When Ta at the Σ9 (114)[1-10] symmetric tilt grain boundary in bcc W (substituting for W, 4.69 solute atoms per nm²) is calculated with r2SCAN + Landauer transport (remark: this method missed its lab check on pure metals' clean boundaries; may not be converged), the solute contribution to the specific grain boundary resistance is -0.11 fΩ m², the RA is 1.21 fΩ m², the electron reflection coefficient R (mean) is 51.3 % and the specific Landauer conductance (per unit area) is 0.4230 ×10¹⁵ S/m².